Computed values

Crystal, Case, Theory, Remark, Result
amorphous InGaZnO4 (cooled at 270 K/ps), "O atom (bonded to 1 In, 2 Ga and 1 Zn; to 1 In and 2 Ga without the defect; 3.67 Å from the defect) at an O vacancy holding one H (charge -1; as H on metal; the missing O was bonded to 1 In, 1 Ga and 2 Zn; nearest metals Ga at 1.9 Å, Zn at 2.1 Å, In at 2.3 Å, Ga at 2.4 Å and Zn at 2.5 Å)", DFT-r2SCAN, "not checked against measurements; a learned potential made the glass; metals trap two of the electrons, and in HSE06 such forms are almost never as stable as charge +1; without the cell's charged background, about 0.2 eV higher per unit of positive charge; with the core hole its sign may differ", "O 1s binding energy shift in the initial-state approximation, relative to the O mean in the pristine film 0.25 eV; initial-state O 1s core-level shift (CLS) from the same atom's binding energy in the pristine structure 0.26 eV"
amorphous In-Ga-Zn-O (In:Ga:Zn = 2:2:1), "O atom (bonded to 2 In and 1 Ga; 3.22 Å from the defect) at interstitial H (charge -1; as a hydroxyl; nearest metals Ga at 2.3 Å, In at 2.7 Å, Ga at 2.9 Å, In at 2.9 Å and Ga at 2.9 Å)", DFT-r2SCAN, "not checked against measurements; a learned potential made the glass; metals trap two of the electrons, and in HSE06 such forms are almost never as stable as charge +1; without the cell's charged background, about 0.2 eV higher per unit of positive charge; with the core hole its sign may differ", "O 1s binding energy shift in the initial-state approximation, relative to the O mean in the pristine film -0.11 eV; initial-state O 1s core-level shift (CLS) from the same atom's binding energy in the pristine structure -0.03 eV"
non-crystalline In-Zn oxide of metal composition In:Zn = 1:1, "O atom (bonded to 4 Zn; 2.92 Å from the defect) at interstitial H (charge +1; as a hydroxyl; nearest metals Zn at 2.5 Å, In at 2.6 Å, In at 2.6 Å, Zn at 2.6 Å and Zn at 2.9 Å)", DFT-r2SCAN, "not checked against measurements; a learned potential made the glass; includes a lasting rearrangement of the glass; without the cell's charged background, about 0.2 eV higher per unit of positive charge; with the core hole its sign may differ", "O 1s binding energy shift in the initial-state approximation, relative to the O mean in the pristine film 0.38 eV; initial-state O 1s core-level shift (CLS) from the same atom's binding energy in the pristine structure 0.00 eV"
amorphous In-Ga-Zn-O (In:Ga:Zn = 2:1:1), "O atom (bonded to 4 In; 3.17 Å from the defect) at interstitial H (charge +1; as a hydroxyl; nearest metals Zn at 2.4 Å, Ga at 2.5 Å, In at 2.6 Å, In at 2.7 Å and In at 2.7 Å)", DFT-r2SCAN, "not checked against measurements; a learned potential made the glass; without the cell's charged background, about 0.2 eV higher per unit of positive charge; with the core hole its sign may differ", "O 1s binding energy shift in the initial-state approximation, relative to the O mean in the pristine film 0.17 eV; initial-state O 1s core-level shift (CLS) from the same atom's binding energy in the pristine structure 0.03 eV"
amorphous Ga2O3, "O atom (bonded to 3 Ga; 3.25 Å from the defect) at interstitial H (charge +1; as a hydroxyl; nearest metals Ga at 2.2 Å, Ga at 2.3 Å, Ga at 2.6 Å, Ga at 2.9 Å and Ga at 2.9 Å)", DFT-r2SCAN, "not checked against measurements; a learned potential made the glass; includes a lasting rearrangement of the glass; without the cell's charged background, about 0.2 eV higher per unit of positive charge; with the core hole its sign may differ", "O 1s binding energy shift in the initial-state approximation, relative to the O mean in the pristine film -0.41 eV; initial-state O 1s core-level shift (CLS) from the same atom's binding energy in the pristine structure 0.17 eV"
amorphous In-Ga-Zn-O (In:Ga:Zn = 1:1:4), "O atom (bonded to 4 Zn; 3.17 Å from the defect) at interstitial H (charge +1; as a hydroxyl; nearest metals Zn at 2.3 Å, Zn at 2.4 Å, Zn at 2.4 Å, In at 2.5 Å and Zn at 2.6 Å)", DFT-r2SCAN, "not checked against measurements; a learned potential made the glass; includes a lasting rearrangement of the glass; without the cell's charged background, about 0.2 eV higher per unit of positive charge; with the core hole its sign may differ", "O 1s binding energy shift in the initial-state approximation, relative to the O mean in the pristine film 0.26 eV; initial-state O 1s core-level shift (CLS) from the same atom's binding energy in the pristine structure 0.11 eV"
amorphous In-Ga-Zn-O (In:Ga:Zn = 10:1:1), "O atom (neighbours In at 2.13 Å (which has 5 O), In at 2.15 Å (6 O), In at 2.19 Å (5 O), Zn at 2.24 Å (4 O)), quenched structure 2, no defects", DFT-r2SCAN, not checked against measurements; a learned potential made the glass, "O 1s binding energy shift in the initial-state approximation, relative to the O mean in the pristine film 0.26 eV"
amorphous In-Ga-Zn-O (In:Ga:Zn = 5:1:6), "O atom (bonded to 1 In and 3 Zn; 3.47 Å from the defect) at interstitial H (charge -1; as H on metal; nearest metals Zn at 1.7 Å, Zn at 1.8 Å, Zn at 2.7 Å, Zn at 3.1 Å and Zn at 3.2 Å)", DFT-r2SCAN, "not checked against measurements; a learned potential made the glass; usually not the lowest form at this charge; without the cell's charged background, about 0.2 eV higher per unit of positive charge; with the core hole its sign may differ", "O 1s binding energy shift in the initial-state approximation, relative to the O mean in the pristine film 0.11 eV; initial-state O 1s core-level shift (CLS) from the same atom's binding energy in the pristine structure 0.08 eV"
non-crystalline In-Ga oxide of metal composition In:Ga = 2:1, "O atom (bonded to 4 In; 3.44 Å from the defect) at an O vacancy holding one H (charge +1; as H on metal; the missing O was bonded to 2 In and 1 Ga; nearest metals In at 2.0 Å, In at 2.1 Å, Ga at 2.8 Å, In at 3.1 Å and Ga at 3.2 Å)", DFT-r2SCAN, "not checked against measurements; a learned potential made the glass; includes a lasting rearrangement of the glass; without the cell's charged background, about 0.2 eV higher per unit of positive charge; with the core hole its sign may differ", "O 1s binding energy shift in the initial-state approximation, relative to the O mean in the pristine film -0.58 eV; initial-state O 1s core-level shift (CLS) from the same atom's binding energy in the pristine structure 0.01 eV"
amorphous In-Ga-Zn-O (In:Ga:Zn = 5:1:3), "O atom (bonded to 2 In and 2 Zn; 3.66 Å from the defect) at interstitial H (charge +1; as a hydroxyl; nearest metals Zn at 2.4 Å, In at 2.7 Å, Ga at 2.8 Å, In at 2.8 Å and Zn at 3.0 Å)", DFT-r2SCAN, "not checked against measurements; a learned potential made the glass; without the cell's charged background, about 0.2 eV higher per unit of positive charge; with the core hole its sign may differ", "O 1s binding energy shift in the initial-state approximation, relative to the O mean in the pristine film 0.04 eV; initial-state O 1s core-level shift (CLS) from the same atom's binding energy in the pristine structure 0.20 eV"
amorphous In-Ga-Zn-O (In:Ga:Zn = 1:3:2), "O atom (bonded to 1 In and 2 Ga; 3.88 Å from the defect) at an O vacancy (charge +2; the missing O was bonded to 1 In, 1 Ga and 1 Zn; nearest metals Zn at 1.7 Å, Ga at 2.0 Å, In at 2.3 Å, Ga at 2.6 Å and Ga at 2.8 Å)", DFT-r2SCAN, "not checked against measurements; a learned potential made the glass; without the cell's charged background, about 0.2 eV higher per unit of positive charge; with the core hole its sign may differ", "O 1s binding energy shift in the initial-state approximation, relative to the O mean in the pristine film 0.71 eV; initial-state O 1s core-level shift (CLS) from the same atom's binding energy in the pristine structure 0.36 eV"
amorphous In-Ga-Zn oxide (In:Ga:Zn = 1:2:1), "O atom (bonded to 3 Ga; 2.56 Å from the defect) at interstitial H (charge +1; as a hydroxyl; nearest metals Ga at 2.4 Å, Ga at 2.4 Å, Ga at 2.7 Å, Ga at 2.8 Å and Ga at 3.2 Å)", DFT-r2SCAN, "not checked against measurements; a learned potential made the glass; includes a lasting rearrangement of the glass; without the cell's charged background, about 0.2 eV higher per unit of positive charge; with the core hole its sign may differ", "O 1s binding energy shift in the initial-state approximation, relative to the O mean in the pristine film -0.18 eV; initial-state O 1s core-level shift (CLS) from the same atom's binding energy in the pristine structure -0.05 eV"
non-crystalline In-Ga oxide of metal composition In:Ga = 3:1, "O atom (bonded to 4 In; 2.20 Å from the defect) at interstitial H (charge -1; as H on metal; nearest metals In at 1.8 Å, In at 2.2 Å, In at 2.5 Å, In at 3.0 Å and In at 3.1 Å)", DFT-r2SCAN, "not checked against measurements; a learned potential made the glass; usually not the lowest form at this charge; without the cell's charged background, about 0.2 eV higher per unit of positive charge; with the core hole its sign may differ", "O 1s binding energy shift in the initial-state approximation, relative to the O mean in the pristine film -0.03 eV; initial-state O 1s core-level shift (CLS) from the same atom's binding energy in the pristine structure -0.14 eV"
non-crystalline In-Zn oxide of metal composition In:Zn = 1:5, "O atom (bonded to 2 In and 2 Zn; 3.01 Å from the defect) at an O vacancy holding two H (charge 0; as two H on metals; the missing O was bonded to 3 In; nearest metals In at 2.0 Å, In at 2.3 Å, In at 2.8 Å, Zn at 3.5 Å and Zn at 3.6 Å)", DFT-r2SCAN, not checked against measurements; a learned potential made the glass; with the core hole its sign may differ, "O 1s binding energy shift in the initial-state approximation, relative to the O mean in the pristine film 0.40 eV; initial-state O 1s core-level shift (CLS) from the same atom's binding energy in the pristine structure 0.06 eV"